{"compound": "hafnium iron boride (Hf2FeB2)", "space_group": "P4/mbm, #127", "method": "r2SCAN", "formation energy [eV per atom]": -0.6}
{"compound": "K2PdTe3O12", "space_group": "R-3m, #166", "method": "r2SCAN", "formation energy [eV per atom]": -1.2}
{"compound": "barium titanium arsenide (Ba4TiAs4)", "space_group": "P-43n, #218", "method": "r²SCAN+rVV10", "formation energy [eV per atom]": -1.4}
{"compound": "silver manganese chloride (Ag6MnCl12)", "space_group": "R-3, #148", "method": "r²SCAN+U+rVV10", "formation energy [eV per atom]": -0.7}
{"compound": "sodium lanthanum rhodium hydride (NaLaRhH5)", "space_group": "P4/nmm, #129", "method": "r2SCAN", "formation energy [eV per atom]": -0.5}
{"compound": "Rh-Zn-In compound Rh6ZnIn5", "space_group": "Cmmm, #65", "method": "r2SCAN", "formation energy [eV per atom]": -0.5}
{"compound": "Ni-Pd-Au compound Ni2Pd6Au3", "space_group": "P-1, #2", "method": "r2SCAN", "formation energy [eV per atom]": 0.0}
{"compound": "Sc-Au-In compound Sc6AuIn5", "space_group": "Cmmm, #65", "method": "r2SCAN", "formation energy [eV per atom]": -0.6}
{"compound": "KCuF6", "space_group": "R-3m", "method": "r2SCAN", "formation energy [eV per atom]": -1.6}
{"compound": "Y-Rh-In compound YRh4In6", "space_group": "I-42m, #121", "method": "r2SCAN", "formation energy [eV per atom]": -0.5}
{"compound": "plutonium hafnium hydride (PuHfH4)", "space_group": "P4/mmm, #123", "method": "r2SCAN", "formation energy [eV per atom]": -0.6}
{"compound": "C4H3N3O4", "space_group": "P2_1/c, #14", "method": "r²SCAN+rVV10", "formation energy [eV per atom]": -0.4}
{"compound": "Mg-Pd-Ag compound Mg2Pd3Ag3", "space_group": "Pmmm, #47", "method": "r2SCAN", "formation energy [eV per atom]": -0.4}
{"compound": "Mn-Ir-Pt-Al compound MnIrPtAl", "space_group": "I-4m2, #119", "method": "r2SCAN", "formation energy [eV per atom]": -0.8}
{"compound": "SrPd4Ga8", "space_group": "I4/mmm", "method": "r2SCAN", "formation energy [eV per atom]": -0.5}
{"compound": "Hf9InSn2", "space_group": "P4/mmm", "method": "r2SCAN", "formation energy [eV per atom]": -0.2}
{"compound": "TcClF3", "space_group": "Cmmm, #65", "method": "r²SCAN+rVV10", "formation energy [eV per atom]": -2.0}
{"compound": "bismuth magnesium selenide (Bi2MgSe4)", "space_group": "R-3m, #166", "method": "r²SCAN+rVV10", "formation energy [eV per atom]": -0.7}
{"compound": "Hf2ZrAs", "space_group": "Cmcm", "method": "r2SCAN", "formation energy [eV per atom]": -0.8}
{"compound": "SbO(PO4)", "space_group": "Fddd, #70", "method": "r2SCAN", "formation energy [eV per atom]": -1.9}
{"compound": "barium strontium neptunium oxide (Ba2SrNpO6)", "space_group": "P2_1/c, #14", "method": "r2SCAN", "formation energy [eV per atom]": -3.3, "experiment": "Ba2SrNpO6 (phase not stated): formation enthalpy = -3122.5 kJ/mol (298.15 K)"}
{"compound": "Ba-Ca-Rh compound Ba2Ca6Rh", "space_group": "Fm-3m, #225", "method": "r2SCAN", "formation energy [eV per atom]": -0.1}
{"compound": "Ni-In-Sn compound Ni8InSn2", "space_group": "Immm, #71", "method": "r2SCAN", "formation energy [eV per atom]": 0.0}
{"compound": "NaAlOS", "space_group": "Pmc2_1, #26", "method": "r2SCAN", "formation energy [eV per atom]": -2.1}